Q: What does our DFT code (r²SCAN) give for CdTe–ZnTe mixed crystal with 20% ZnTe and As impurities at a density of 10^17.4 cm⁻³ (growth conditions: 520 °C, anion share 0.2)?
A: The common logarithm of the number of holes per cubic centimeter is 17.33 and the thermodynamic supersaturation is -0.606 eV.

Task: estimate the DFT-PBEsol result for Hf on nitride planes Al·Al·Al·Ga·Al·Al on GaN at −0.6% strain, In in channel plane 2 (remark: planes in order from the GaN).
Answer: sheet carrier density 10.6 10¹²/cm², φb,mean 1.31 eV, minimum buckling height of the nitride planes 0.57 Å, electron gas depth 3.70 Å and energy splitting between quantized subbands 0.846 eV

Task: estimate the DFT-r2SCAN result for PrRuSn in Pnma (remark: 4f moments left out).
Answer: magnetic moment 0.0 μ_B/atom

Task: estimate the r²SCAN+rVV10 result for rhombohedral GeTe (germanium(II) telluride) in R-3m.
Answer: formation enthalpy 0.1 eV atom⁻¹
Measurements on GeTe (R3m) find a formation enthalpy of -0.169 eV/atom (298 K).

Q: What does DFT-PBE give for hexagonal LiBa2IrP in P63/mmc?
A: The theoretical density is 5.95 g/cc, the energy relative to competing phases is 327 meV per atom, the cohesive energy (E_coh) is 3.54 eV atom⁻¹ and the density of states at the Fermi energy is 1.14 per eV per atom.

Task: estimate the VASP (PBEsol with hybrid band edges) result for niobium-doped WS2 with a dopant concentration of 10^20.7 cm⁻³, grown at 900 °C and anion share 0.8.
Answer: common logarithm of the number of holes per cubic centimeter 20.70 and thermodynamic supersaturation 0.242 eV

Task: estimate the r²SCAN+rVV10 result for tetragonal Ba2Bi in I4/mmm.
Answer: computed bandgap 0.0 eV

Task: estimate the DFT-HSE06 result for CaLa2S3F2 in P4/nmm.
Answer: computed smallest direct band-gap energy Eg,dir 2.23 eV